{"compound": "ordered Fe5Ge1.5Si1.5", "space_group": "#189", "method": "r2SCAN", "maximum local magnetic moment [Bohr magnetons]": 2.73, "saturation magnetisation μ_0M_s [T]": 1.26, "absolute value of the spin polarization at EF [%]": 45, "magnetic energy difference ΔE = E_other − EFM (lowest-energy other order) [meV per magnetic atom]": 22}
{"compound": "AcFeO6PaSr", "space_group": "#7", "method": "r²SCAN+U", "remark": "the magnetic order is undecided", "maximum local magnetic moment [Bohr magnetons]": 3.46, "saturation magnetisation μ_0M_s [T]": 0.00, "magnetic energy difference ΔE = E_other − EFM (lowest-energy other order) [meV per magnetic atom]": 0.0}
{"compound": "In7Se14V4", "space_group": "#143", "method": "r2SCAN", "remark": "the magnetic order is undecided", "maximum local magnetic moment [Bohr magnetons]": 1.50, "saturation magnetisation μ_0M_s [T]": 0.08, "absolute value of the spin polarization at EF [%]": 81, "magnetic energy difference ΔE = E_other − EFM (lowest-energy other order) [meV per magnetic atom]": 0.0}
{"compound": "F6RuV", "space_group": "#2", "method": "r²SCAN+U", "remark": "the magnetic order is undecided", "maximum local magnetic moment [Bohr magnetons]": 1.52, "saturation magnetisation μ_0M_s [T]": 0.12}
{"compound": "As4Ba2Be5Mn2Ni8Si", "space_group": "#139", "method": "r2SCAN", "remark": "the magnetic order is undecided", "maximum local magnetic moment [Bohr magnetons]": 3.67, "saturation magnetisation μ_0M_s [T]": 0.06, "absolute value of the spin polarization at EF [%]": 5, "magnetic energy difference ΔE = E_other − EFM (lowest-energy other order) [meV per magnetic atom]": -505}
{"compound": "AlGaMnSeTe3", "space_group": "#31", "method": "r²SCANh", "maximum local magnetic moment [Bohr magnetons]": 4.40, "saturation magnetisation μ_0M_s [T]": 0.00, "magnetic energy difference ΔE = E_other − EFM (lowest-energy other order) [meV per magnetic atom]": -42}
{"compound": "BCoO6W", "space_group": "#1", "method": "r²SCAN+U", "remark": "the magnetic order is undecided", "maximum local magnetic moment [Bohr magnetons]": 3.01, "saturation magnetisation μ_0M_s [T]": 0.00}
{"compound": "CCoCr3GeNi", "space_group": "#216", "method": "r2SCAN", "maximum local magnetic moment [Bohr magnetons]": 2.15, "saturation magnetisation μ_0M_s [T]": 0.16, "absolute value of the spin polarization at EF [%]": 10, "magnetic energy difference ΔE = E_other − EFM (lowest-energy other order) [meV per magnetic atom]": -78}
{"compound": "BiO9Ru3", "space_group": "#158", "method": "r²SCAN+rVV10", "maximum local magnetic moment [Bohr magnetons]": 1.26, "saturation magnetisation μ_0M_s [T]": 0.00}
{"compound": "Cr3SiTe3", "space_group": "R-3m", "method": "r2SCAN", "maximum local magnetic moment [Bohr magnetons]": 3.37, "saturation magnetisation μ_0M_s [T]": 0.25, "absolute value of the spin polarization at EF [%]": 27, "magnetic energy difference ΔE = E_other − EFM (lowest-energy other order) [meV per magnetic atom]": -60}
{"compound": "Cu3NiO6", "space_group": "#11", "method": "r²SCAN+U", "remark": "the magnetic order is undecided", "maximum local magnetic moment [Bohr magnetons]": 0.23, "saturation magnetisation μ_0M_s [T]": 0.00, "absolute value of the spin polarization at EF [%]": 0.00, "magnetic energy difference ΔE = E_other − EFM (lowest-energy other order) [meV per magnetic atom]": 0.0}
{"compound": "Mn6N", "space_group": "C2/m", "method": "r2SCAN", "maximum local magnetic moment [Bohr magnetons]": 3.29, "saturation magnetisation μ_0M_s [T]": 0.00, "absolute value of the spin polarization at EF [%]": 0.00, "magnetic energy difference ΔE = E_other − EFM (lowest-energy other order) [meV per magnetic atom]": -206}
{"compound": "InVTe3", "space_group": "P21/m", "method": "r²SCAN+rVV10", "remark": "the magnetic order is undecided", "maximum local magnetic moment [Bohr magnetons]": 2.06, "saturation magnetisation μ_0M_s [T]": 0.16, "magnetic energy difference ΔE = E_other − EFM (lowest-energy other order) [meV per magnetic atom]": 0.0}
{"compound": "SrCu2F6", "space_group": "Pnma", "method": "r2SCAN", "maximum local magnetic moment [Bohr magnetons]": 0.75, "saturation magnetisation μ_0M_s [T]": 0.00, "magnetic energy difference ΔE = E_other − EFM (lowest-energy other order) [meV per magnetic atom]": -25}
{"compound": "TiTa2O6", "space_group": "C2/m", "method": "r²SCAN+U", "maximum local magnetic moment [Bohr magnetons]": 0.66, "saturation magnetisation μ_0M_s [T]": 0.00}
{"compound": "CoVWN4", "space_group": "I-4", "method": "r2SCAN", "maximum local magnetic moment [Bohr magnetons]": 2.08, "saturation magnetisation μ_0M_s [T]": 0.26, "absolute value of the spin polarization at EF [%]": 97, "magnetic energy difference ΔE = E_other − EFM (lowest-energy other order) [meV per magnetic atom]": 25}
{"compound": "FeO4Sb", "space_group": "#14", "method": "r²SCAN+U", "maximum local magnetic moment [Bohr magnetons]": 4.03, "saturation magnetisation μ_0M_s [T]": 0.00, "magnetic energy difference ΔE = E_other − EFM (lowest-energy other order) [meV per magnetic atom]": -80}
{"compound": "BaO5RuSn", "space_group": "#160", "method": "r2SCAN", "remark": "the magnetic order is undecided", "maximum local magnetic moment [Bohr magnetons]": 1.40, "absolute value of the spin polarization at EF [%]": 65}
{"compound": "B6FeRe3Ru2", "space_group": "#187", "method": "r2SCAN", "maximum local magnetic moment [Bohr magnetons]": 3.06, "saturation magnetisation μ_0M_s [T]": 0.00, "absolute value of the spin polarization at EF [%]": 0.00, "magnetic energy difference ΔE = E_other − EFM (lowest-energy other order) [meV per magnetic atom]": -121}
{"compound": "V2MoO7", "space_group": "P21", "method": "HSE06+D3", "maximum local magnetic moment [Bohr magnetons]": 0.79, "saturation magnetisation μ_0M_s [T]": 0.11, "magnetic energy difference ΔE = E_other − EFM (lowest-energy other order) [meV per magnetic atom]": -2}
{"compound": "IrO6Sc2Sr", "space_group": "#26", "method": "r2SCAN", "maximum local magnetic moment [Bohr magnetons]": 0.28, "saturation magnetisation μ_0M_s [T]": 0.00, "absolute value of the spin polarization at EF [%]": 21}
{"compound": "HO6Ru3", "space_group": "#31", "method": "r2SCAN", "maximum local magnetic moment [Bohr magnetons]": 0.65, "saturation magnetisation μ_0M_s [T]": 0.00, "absolute value of the spin polarization at EF [%]": 0.00}
{"compound": "AlCuHg3O5", "space_group": "#14", "method": "r²SCAN+rVV10", "maximum local magnetic moment [Bohr magnetons]": 0.59, "saturation magnetisation μ_0M_s [T]": 0.00, "magnetic energy difference ΔE = E_other − EFM (lowest-energy other order) [meV per magnetic atom]": -24}
{"compound": "O24Ru4Sr8TeW", "space_group": "#2", "method": "r2SCAN", "maximum local magnetic moment [Bohr magnetons]": 1.31, "saturation magnetisation μ_0M_s [T]": 0.00, "magnetic energy difference ΔE = E_other − EFM (lowest-energy other order) [meV per magnetic atom]": -58}
{"compound": "FeMoNaO5", "space_group": "#156", "method": "r²SCAN+U", "maximum local magnetic moment [Bohr magnetons]": 3.85, "saturation magnetisation μ_0M_s [T]": 0.00, "magnetic energy difference ΔE = E_other − EFM (lowest-energy other order) [meV per magnetic atom]": -195}
{"compound": "Mg2N4TiV", "space_group": "#166", "method": "r2SCAN", "remark": "the magnetic order is undecided", "maximum local magnetic moment [Bohr magnetons]": 0.87, "saturation magnetisation μ_0M_s [T]": 0.00, "absolute value of the spin polarization at EF [%]": 0.00, "magnetic energy difference ΔE = E_other − EFM (lowest-energy other order) [meV per magnetic atom]": -1}
{"compound": "Ba2C2Os", "space_group": "#69", "method": "r2SCAN", "maximum local magnetic moment [Bohr magnetons]": 0.05, "saturation magnetisation μ_0M_s [T]": 0.05, "absolute value of the spin polarization at EF [%]": 10}
{"compound": "Al2MnO5", "space_group": "#9", "method": "HSE06", "remark": "the magnetic order is undecided", "maximum local magnetic moment [Bohr magnetons]": 2.52, "saturation magnetisation μ_0M_s [T]": 0.49, "magnetic energy difference ΔE = E_other − EFM (lowest-energy other order) [meV per magnetic atom]": 1}
{"compound": "WOI2", "space_group": "R-3", "method": "r²SCAN+rVV10", "remark": "the magnetic order is undecided", "maximum local magnetic moment [Bohr magnetons]": 0.20, "saturation magnetisation μ_0M_s [T]": 0.03, "absolute value of the spin polarization at EF [%]": 100, "magnetic energy difference ΔE = E_other − EFM (lowest-energy other order) [meV per magnetic atom]": 2}
{"compound": "Au5BeSb3V", "space_group": "#12", "method": "r²SCAN+rVV10", "maximum local magnetic moment [Bohr magnetons]": 2.09, "saturation magnetisation μ_0M_s [T]": 0.00, "absolute value of the spin polarization at EF [%]": 0.00, "magnetic energy difference ΔE = E_other − EFM (lowest-energy other order) [meV per magnetic atom]": -126}
{"compound": "Co4GaNi8Zn3", "space_group": "#221", "method": "r2SCAN", "maximum local magnetic moment [Bohr magnetons]": 2.01, "saturation magnetisation μ_0M_s [T]": 0.67, "absolute value of the spin polarization at EF [%]": 25, "magnetic energy difference ΔE = E_other − EFM (lowest-energy other order) [meV per magnetic atom]": 4.7}
{"compound": "MnO2Rb", "space_group": "#122", "method": "r²SCAN+U", "maximum local magnetic moment [Bohr magnetons]": 3.37, "saturation magnetisation μ_0M_s [T]": 0.69, "absolute value of the spin polarization at EF [%]": 100, "magnetic energy difference ΔE = E_other − EFM (lowest-energy other order) [meV per magnetic atom]": 14}